LDA run on AgCuS [Pnma], (100) surface, 15.9 Å film finished: electron affinity = 3.52 eV
r2SCAN run on MgB2C2 [Pnnm], (001) surface, 6.9 Å film finished: electron affinity = 3.61 eV
PBEsol run on barium silver fluoride (BaAgF5) [P-1, #2], (001) slab, t_film = 7.6 Å finished: electron affinity = 6.90 eV
HLE16 run on silver selenide (Ag2Se) [Pnma, #62], (010) slab, t_film = 7.2 Å finished: electron affinity = 5.09 eV